Calculated properties

orthorhombic HgTaF₇ [Cmcm, No. 63] was studied in HSE06, where its calculated least direct gap equals 5.55 eV.